{"compound": "tetragonal Mg1 O2 V1", "space_group": "P4/mmm", "system": "temperature: 300, mass of: Mg, mass: 50.9", "method": "Boltzmann equation in r2SCAN+U, with Mg's mass set to 50.9", "remark": "without scattering by spins", "κl,avg (300 K, BTE, r2SCAN+U, mass of one element modified) [W/(m·K)]": 27.40, "largest principal value of the r2SCAN+U BTE lattice thermal conductivity tensor at 300 K after mass substitution on one element [W/(m·K)]": 28.03, "smallest principal value of the lattice thermal conductivity tensor at 300 K from the Boltzmann transport equation with r²SCAN+U and a modified mass for one element [W/(m·K)]": 26.15, "κL,max/κL,min at 300 K with the mass of one element modified (r²SCAN+U, BTE)": 1.07, "directionally averaged lattice thermal conductivity of the isotopically pure crystal at 300 K from the Boltzmann transport equation using r²SCAN+U, with an altered atomic mass for one element [W/(m·K)]": 28.34, "a-axis lattice thermal conductivity at 300 K (BTE, r2SCAN+U, atomic mass of one element modified) [W/(m·K)]": 28.03}
{"compound": "rhombohedral Al1 B2 Mo1 O6", "space_group": "R-3", "system": "temperature: 300, mass of: Al, mass: 96.0", "method": "Boltzmann equation in r2SCAN+U, with Al's mass set to 96", "remark": "without scattering by spins", "κl,avg (300 K, BTE, r2SCAN+U, mass of one element modified) [W/(m·K)]": 27.56, "largest principal value of the r2SCAN+U BTE lattice thermal conductivity tensor at 300 K after mass substitution on one element [W/(m·K)]": 29.48, "smallest principal value of the lattice thermal conductivity tensor at 300 K from the Boltzmann transport equation with r²SCAN+U and a modified mass for one element [W/(m·K)]": 23.71, "κL,max/κL,min at 300 K with the mass of one element modified (r²SCAN+U, BTE)": 1.24, "directionally averaged lattice thermal conductivity of the isotopically pure crystal at 300 K from the Boltzmann transport equation using r²SCAN+U, with an altered atomic mass for one element [W/(m·K)]": 28.37, "a-axis lattice thermal conductivity at 300 K (BTE, r2SCAN+U, atomic mass of one element modified) [W/(m·K)]": 29.48}
{"compound": "brannerite-type cadmium metavanadate", "space_group": "C2/m", "system": "temperature: 300, mass of: Cd, mass: 200.6", "method": "Boltzmann equation in r2SCAN+U, with Cd's mass set to 200.6", "κl,avg (300 K, BTE, r2SCAN+U, mass of one element modified) [W/(m·K)]": 4.17, "largest principal value of the r2SCAN+U BTE lattice thermal conductivity tensor at 300 K after mass substitution on one element [W/(m·K)]": 6.96, "smallest principal value of the lattice thermal conductivity tensor at 300 K from the Boltzmann transport equation with r²SCAN+U and a modified mass for one element [W/(m·K)]": 2.51, "κL,max/κL,min at 300 K with the mass of one element modified (r²SCAN+U, BTE)": 2.77, "directionally averaged lattice thermal conductivity of the isotopically pure crystal at 300 K from the Boltzmann transport equation using r²SCAN+U, with an altered atomic mass for one element [W/(m·K)]": 4.19, "mean phonon Γ/ω at 300 K (r2SCAN+U BTE, atomic mass of one species altered) [%]": 3.10}
{"compound": "BeCo2O4", "space_group": "Fd-3m", "system": "temperature: 300, mass of: Be, mass: 30.0", "method": "Boltzmann equation in r2SCAN+U, with Be's mass set to 30", "κl,avg (300 K, BTE, r2SCAN+U, mass of one element modified) [W/(m·K)]": 69.04, "largest principal value of the r2SCAN+U BTE lattice thermal conductivity tensor at 300 K after mass substitution on one element [W/(m·K)]": 69.04, "smallest principal value of the lattice thermal conductivity tensor at 300 K from the Boltzmann transport equation with r²SCAN+U and a modified mass for one element [W/(m·K)]": 69.04, "κL,max/κL,min at 300 K with the mass of one element modified (r²SCAN+U, BTE)": 1.00, "directionally averaged lattice thermal conductivity of the isotopically pure crystal at 300 K from the Boltzmann transport equation using r²SCAN+U, with an altered atomic mass for one element [W/(m·K)]": 69.09, "mean phonon Γ/ω at 300 K (r2SCAN+U BTE, atomic mass of one species altered) [%]": 0.75}
{"compound": "monoclinic Cu2 O2 Pb1", "space_group": "C2/c", "system": "temperature: 300, mass of: Pb, mass: 85.5", "method": "Boltzmann equation in r2SCAN+U, with Pb's mass set to 85.5", "κl,avg (300 K, BTE, r2SCAN+U, mass of one element modified) [W/(m·K)]": 3.18, "largest principal value of the r2SCAN+U BTE lattice thermal conductivity tensor at 300 K after mass substitution on one element [W/(m·K)]": 4.04, "smallest principal value of the lattice thermal conductivity tensor at 300 K from the Boltzmann transport equation with r²SCAN+U and a modified mass for one element [W/(m·K)]": 2.64, "κL,max/κL,min at 300 K with the mass of one element modified (r²SCAN+U, BTE)": 1.53, "directionally averaged lattice thermal conductivity of the isotopically pure crystal at 300 K from the Boltzmann transport equation using r²SCAN+U, with an altered atomic mass for one element [W/(m·K)]": 3.20, "mean phonon Γ/ω at 300 K (r2SCAN+U BTE, atomic mass of one species altered) [%]": 2.32}
{"compound": "KAlV3O8", "space_group": "Cm", "system": "temperature: 300, mass of: K, mass: 85.5", "method": "Boltzmann equation in r2SCAN+U, with K's mass set to 85.5", "remark": "without scattering by spins", "κl,avg (300 K, BTE, r2SCAN+U, mass of one element modified) [W/(m·K)]": 5.35, "largest principal value of the r2SCAN+U BTE lattice thermal conductivity tensor at 300 K after mass substitution on one element [W/(m·K)]": 9.78, "smallest principal value of the lattice thermal conductivity tensor at 300 K from the Boltzmann transport equation with r²SCAN+U and a modified mass for one element [W/(m·K)]": 2.83, "κL,max/κL,min at 300 K with the mass of one element modified (r²SCAN+U, BTE)": 3.46, "directionally averaged lattice thermal conductivity of the isotopically pure crystal at 300 K from the Boltzmann transport equation using r²SCAN+U, with an altered atomic mass for one element [W/(m·K)]": 5.40, "a-axis lattice thermal conductivity at 300 K (BTE, r2SCAN+U, atomic mass of one element modified) [W/(m·K)]": 2.83}
{"compound": "tetragonal Hf1 O8 Ti3", "space_group": "P-4m2", "system": "temperature: 300, mass of: Hf, mass: 47.9", "method": "Boltzmann equation in r2SCAN+U, with Hf's mass set to 47.9", "κl,avg (300 K, BTE, r2SCAN+U, mass of one element modified) [W/(m·K)]": 4.88, "largest principal value of the r2SCAN+U BTE lattice thermal conductivity tensor at 300 K after mass substitution on one element [W/(m·K)]": 6.24, "smallest principal value of the lattice thermal conductivity tensor at 300 K from the Boltzmann transport equation with r²SCAN+U and a modified mass for one element [W/(m·K)]": 2.17, "κL,max/κL,min at 300 K with the mass of one element modified (r²SCAN+U, BTE)": 2.88, "directionally averaged lattice thermal conductivity of the isotopically pure crystal at 300 K from the Boltzmann transport equation using r²SCAN+U, with an altered atomic mass for one element [W/(m·K)]": 4.89, "mean phonon Γ/ω at 300 K (r2SCAN+U BTE, atomic mass of one species altered) [%]": 5.34}
{"compound": "WBO3", "space_group": "R-3c", "system": "temperature: 300, mass of: W, mass: 52.0", "method": "Boltzmann equation in r2SCAN+U, with W's mass set to 52", "remark": "without scattering by spins", "κl,avg (300 K, BTE, r2SCAN+U, mass of one element modified) [W/(m·K)]": 40.39, "largest principal value of the r2SCAN+U BTE lattice thermal conductivity tensor at 300 K after mass substitution on one element [W/(m·K)]": 40.95, "smallest principal value of the lattice thermal conductivity tensor at 300 K from the Boltzmann transport equation with r²SCAN+U and a modified mass for one element [W/(m·K)]": 39.26, "κL,max/κL,min at 300 K with the mass of one element modified (r²SCAN+U, BTE)": 1.04, "directionally averaged lattice thermal conductivity of the isotopically pure crystal at 300 K from the Boltzmann transport equation using r²SCAN+U, with an altered atomic mass for one element [W/(m·K)]": 40.88, "a-axis lattice thermal conductivity at 300 K (BTE, r2SCAN+U, atomic mass of one element modified) [W/(m·K)]": 40.95}
{"compound": "delafossite copper aluminum oxide", "space_group": "R-3m", "system": "temperature: 300, mass of: Al, mass: 58.9", "method": "Boltzmann equation in r2SCAN+U, with Al's mass set to 58.9", "κl,avg (300 K, BTE, r2SCAN+U, mass of one element modified) [W/(m·K)]": 50.91, "largest principal value of the r2SCAN+U BTE lattice thermal conductivity tensor at 300 K after mass substitution on one element [W/(m·K)]": 68.75, "smallest principal value of the lattice thermal conductivity tensor at 300 K from the Boltzmann transport equation with r²SCAN+U and a modified mass for one element [W/(m·K)]": 41.99, "κL,max/κL,min at 300 K with the mass of one element modified (r²SCAN+U, BTE)": 1.64, "directionally averaged lattice thermal conductivity of the isotopically pure crystal at 300 K from the Boltzmann transport equation using r²SCAN+U, with an altered atomic mass for one element [W/(m·K)]": 51.38, "mean phonon Γ/ω at 300 K (r2SCAN+U BTE, atomic mass of one species altered) [%]": 1.91}